Within r2SCAN meta-GGA, AlAsBN in R3m is found to have a calculated smallest direct gap of 1.007 eV.

Li6PAs in P-6m2 was studied in GW (G0W0@PBE), where its calculated smallest direct gap equals 2.815 eV.

GaN2Sc in P3m1 ((11-20) plane strained biaxially by +4.5%, remaining dimensions unchanged) was studied in SCAN, where its calculated smallest direct gap equals 2.107 eV.

Sr2HfSnO6 in I4/m (-1.5% biaxial strain in the (001) plane, other dimensions held) was studied in vdW-DF, where its calculated smallest direct gap equals 4.577 eV.

SSeZr in R3m was studied in HSE06@PBE, where its calculated smallest direct gap equals 1.014 eV.

NaNbO6Sb2 in P4mm (at a pressure of 2 GPa) was studied in rev-vdW-DF2, where its calculated smallest direct gap equals 1.216 eV.

3R-S2W in R3m (-3.6% equibiaxial strain in (0001)) was studied in HSE06@PBE, where its calculated smallest direct gap equals 2.807 eV. Experiment gives unstrained S2W (3R, R3m) a smallest direct gap of 2.06 eV (77 K, A exciton transition energy, exciton binding not added).

CsI in Fm-3m (+3% biaxial strain in the (001) plane, other dimensions held) was studied in HSE06 hybrid DFT, where its calculated smallest direct gap equals 4.859 eV. In experiments on unstrained CsI (B2 (CsCl-type), Pm-3m), the band gap is 6.3 eV.

Within HSE06 hybrid DFT, Al5As2P3 in R3m is found to have a calculated smallest direct gap of 2.914 eV.

BiCuSeTe in R3m was studied in PBE+D3(BJ), where its calculated smallest direct gap equals 0.664 eV.

cubic AlLaO3 in Pm-3m ((001) plane strained biaxially by +2%, remaining dimensions unchanged) was studied in HSE06@PBE, where its calculated smallest direct gap equals 5.128 eV. As measured, unstrained AlLaO3 (perovskite, R-3c) has a band gap of 5.6 eV.

Within HSE06@PBE, O4WZn in C2/c is found to have a calculated smallest direct gap of 5.035 eV.

MgSSeZn in P3m1 (+2.4% equibiaxial strain in (0001)) was studied in HSE06@PBE, where its calculated smallest direct gap equals 2.936 eV.

Within AM05, GeSi10Sn in Cm (-2% equibiaxial strain in (100)) is found to have a calculated smallest direct gap of 0.678 eV.

Within PW91, a 2D form of Sb2SeTe2 (uniaxial strain ε_xx = -1%, x ∥ shortest lattice vector) is found to have a calculated smallest direct gap of 0.869 eV.

Cl6CsPtRb in F-43m (at a pressure of 8 GPa) was studied in DFT (PBE), where its calculated smallest direct gap equals 1.393 eV.